Calculated properties

GGA-PBEsol predicts that Li2Cr3TeO8 in R-3m has a largest atomic spin magnetic moment of 2.671 μB.

DFT-LDA predicts that a magnesium-on-titanium substitution (Mg_Ti) in HfZrTi2Si8 in #8 (1/4 substitution) (remark: doubtful: it includes the strain energy of another functional's geometry) has a ΔE_sub of 2.72 eV.

HSE06@PBE predicts that the SnGe2Te3 (010) surface in #8 (d_slab = 8.5 Å) has a computed Eg of 0.93 eV.

LAK gives a neutral vacant oxygen site (Va_O) (site 1 of 2) in Na2BiNbO6 in #146 (30-atom supercell, referenced to the pure elements) (remark: doubtful: it includes the strain energy of another functional's geometry) a ΔEf of 0.75 eV.

GFN1-xTB (tight binding) gives GeSi9 in #160 a GH of 45.39 GPa, a Hill-averaged Young's modulus of 115.2 GPa, an elastic constant C11 of 150.7 GPa and an elastic constant C12 of 53.46 GPa.

GGA-PBEsol gives a tin-on-antimony substitution (Sn_Sb) in a sheet of GeBiSbSe4 (1/4 substitution) (remark: doubtful: the moment doesn't fit the electron count, so bands are partly filled on this k-mesh) a total spin magnetic moment of the cell of 0.728 μB and a largest atomic spin magnetic moment of 0.048 μB.

GGA-PBEsol predicts that rutile CrO2 in P42/mnm has a density of electronic states g(E) within roughly 0.2 eV on either side of the Fermi level of 0.247 states/eV per atom, a spin polarization ratio near the Fermi energy of 100 % and a largest atomic spin magnetic moment of 1.718 μB.

Measurements on HgTe (F-43m) find an ionisation energy of 5.5 eV (photoelectric threshold). PBE+D3(BJ) gives the cinnabar-type mercury(II) telluride (10-10) surface (d_slab = 10.4 Å) an E_vac − E_VBM of 4.79 eV.